Simulation summary

formula & space group & case & method & remark & true (Cauchy) shear stress when sheared by 25.4% [GPa] & true (Cauchy) shear stress when sheared by 26.2% [GPa] & true (Cauchy) shear stress when sheared by 28% [GPa] & true (Cauchy) shear stress when sheared by 31.5% [GPa] & true (Cauchy) shear stress when sheared by 35% [GPa] & true (Cauchy) shear stress when sheared by 36.8% [GPa] \\
\hline
CuAl$_{2}$ (copper dialuminide) & I4/mcm & C16, [001](110) shear, all other σ$_{ij}$ = 0 & r²SCAN & the structure may change to another form before the highest stress; past the first instability in r2SCAN & 7.79 & 7.87 & 8.23 & 8.85 & 9.05 & 8.98 \\